Task: estimate the LDA result for calcium indium lead chloride (CaIn2PbCl6) [R3, No. 146].
Answer: hole effective mass (harmonic mean over directions) 2.854 m_e

Q: What does mBEEF give for CaAg2C2O6 [P-3] (remark: doubtful)?
A: The hole effective mass (harmonic mean over directions) is 2.407 m_e.

Q: What does PBEsol give for calcium bismuth zirconium oxide (CaBi2ZrO6) [P-6m2, No. 187]?
A: The hole effective mass (harmonic mean over directions) is 1.265 m_e.

Task: estimate the r2SCAN result for Cs2LiLuI6 [Fm-3m] (remark: doubtful).
Answer: hole effective mass (harmonic mean over directions) 0.908 m_e

Q: What does r2SCAN+D3(BJ) give for C22H18N4O6S2 [P21/c] (+1.5% uniaxial strain along [100], other dimensions held)?
A: The hole effective mass (harmonic mean over directions) is 4.017 m_e, the E_strain is 0.254 meV per atom and the stress along the uniaxial loading direction (positive for tension) is 0.537 GPa.

Q: What does LDA give for SiI3F [Pnma, No. 62] (at p = 4.5 GPa) (remark: doubtful)?
A: The hole effective mass (harmonic mean over directions) is 0.832 m_e.

Task: estimate the rVV10 result for C6N6O3 [P2_1, No. 4] (remark: doubtful).
Answer: hole effective mass (harmonic mean over directions) 5.366 m_e

Task: estimate the LDA result for CAuClSe [Cmcm] (-1.5% biaxial strain in the (010) plane).
Answer: hole effective mass (harmonic mean over directions) 1.298 m_e